At the rev-vdW-DF2 level, an ordered monolayer of the alkyne C12H5F17 (R-C≡CH → RCC* + ½ H2, R = 1H,1H,2H,2H-perfluorodecyl) on pristine Co(0001) (molecules packed at 3.81 per nm², 2 to a cell) shows a number of gauche bonds in the tails of 0 per cell, a mean number of bonds to the surface of 6 per molecule and a mean bond length from the molecule's C to the surface's Co of 2.00 Å.
According to rev-vdW-DF2, an ordered monolayer of the carboxylic acid C7H5F9O2 (R-COOH → RCOO* + H*, R = 1H,1H,2H,2H-perfluorohexyl, H* on a surface anion) on clean GaN(10-10) (molecules packed at 3.04 per nm², 1 to a cell) has a number of gauche bonds in the tails of 0 per cell, a mean number of bonds to the surface of 2 per molecule and a mean bond length from the molecule's O to the surface's Ga of 1.99 Å.
At the rev-vdW-DF2 level, an ordered monolayer of the carboxylic acid C7H5F9O2 (R-COOH → RCOO* + ½ H2, R = 1H,1H,2H,2H-perfluorohexyl) on pristine Ir(111) (molecules packed at 2.24 per nm², 1 to a cell) shows a number of gauche bonds in the tails of 0 per cell, a mean number of bonds to the surface of 2 per molecule and a mean bond length from the molecule's O to the surface's Ir of 2.10 Å.
At the rev-vdW-DF2 level, an ordered monolayer of the amine C10H6F17N (R-NH2 → RNH2*, R = 1H,1H,2H,2H-perfluorodecyl) on bare tetragonal SrTiO3(001), SrO-ended (molecules packed at 2.2 per nm², 2 to a cell) shows a number of gauche bonds in the tails of 1 per cell, a mean number of bonds to the surface of 1.5 per molecule, a mean bond length from the molecule's N to the surface's Sr of 2.70 Å and a bond length from the molecule's F to the surface's Sr of 2.72 Å.